Computed values

aqueous [WOF5]²⁻, octahedral, doublet by ωB97M-V/SMD//B3LYP-D4 with no outer waters → W charge in Knizia's intrinsic atomic orbital scheme 2.06 e, average F ligand charge (IAO) -0.66 e, intrinsic atomic orbital (IAO) partial charge of the oxo ligand -0.78 e, integrated spin density on W 0.92